1. Lu2Ta2O7Cl2 [C2/m, monoclinic]: r2SCAN energy above hull 27 meV/atom, cohesive energy 6.84 eV/atom, density 8.27 g/cm³, formation energy with spin-orbit coupling -3.218 eV/atom
2. Gd3BiO3 [C2/m, monoclinic]: HSE06 calculated band gap 0.82 eV
3. CuNiSe2 [P-1, triclinic]: r2SCAN (remark: metallic, and in good metals electrons carry most of the heat) bulk over shear modulus 2.19, longitudinal sound speed 3.99 km/s, transverse sound speed 2.12 km/s, mean sound speed 2.37 km/s, Debye temperature 270 K, minimum lattice thermal conductivity 0.67 W/(m K)
4. HfNiPdSn [F-43m]: r2SCAN electrons per atom (filled shells, Sn 5s) 1.3, band centre from the Fermi level (filled shells, Sn 5s) -8.76 eV, electrons per atom (filled shells, Sn 5p) 3.1, band centre from the Fermi level (filled shells, Sn 5p) -3.96 eV
5. Ba2YCr3O8 [P4/mmm, tetragonal]: r²SCAN+U net moment 0.24 μB per atom
6. Bi2CuNbO6 [P21/c, monoclinic]: r²SCAN shifted to the HSE06 gap refractive index at long wavelengths 2.50, electronic permittivity 6.24, refractive index at 589 nm 2.67, birefringence at long wavelengths 0.097, birefringence at 589 nm 0.115, onset of direct absorption at 1 per μm 2.78 eV
7. Sc2In [P-62m]: r2SCAN magnetisation 0.20 T, spin polarisation at Fermi level 32 %
8. Co5Pt [Cmmm]: r2SCAN electrons per atom (filled shells, Co 3d) 7.7, band centre from the Fermi level (filled shells, Co 3d) -2.91 eV, electrons per atom (filled shells, Pt 5d) 9.1, band centre from the Fermi level (filled shells, Pt 5d) -4.25 eV
9. C20H20S4Sn [I-4]: r²SCAN+rVV10 energy above hull 217 meV/atom, cohesive energy 4.78 eV/atom, density 1.70 g/cm³, formation energy with spin-orbit coupling 0.040 eV/atom
10. Li3MnSbO6 [C2, monoclinic]: r²SCAN+U energy of formation -2.04 eV per atom
11. MgIn [P4/mmm, tetragonal]: r2SCAN shear modulus 19.2 GPa, Young's modulus 50.8 GPa, Poisson ratio 0.32, density 5.09 g/cm³, hydrostatic bulk modulus 47.3 GPa, universal anisotropy index 0.47
12. Ca2RhZn3 [R-3m, rhombohedral]: r2SCAN absorption of a small sphere in water (400 to 700 nm) 24 μm²/μm³, absorption of a small sphere in water (700 to 1350 nm) 4.9 μm²/μm³
13. Hf3Ni2Rh2As4 [Pm, monoclinic]: r2SCAN states at Fermi level with spin-orbit coupling 0.56 per eV per atom
14. CsThSe2Cl [P21/m, monoclinic]: r²SCAN+rVV10 shifted to the HSE06 gap refractive index at 589 nm (at 3° from a) 2.06, refractive index at 589 nm (nearly perpendicular to the ab plane) 2.18, refractive index at 589 nm (along b) 2.36
15. CaZrFe4Si4 [P4/mmm, tetragonal]: r2SCAN (remark: metallic, and in good metals electrons carry most of the heat) bulk over shear modulus 2.03, longitudinal sound speed 6.31 km/s, transverse sound speed 3.44 km/s, mean sound speed 3.84 km/s, Debye temperature 463 K, minimum lattice thermal conductivity 1.2 W/(m K)
16. La2Rh2Zn15 [R-3m, rhombohedral]: r2SCAN width of hyperbolic range 0.00 eV, mean interband ε2 from 800 to 2500 nm 61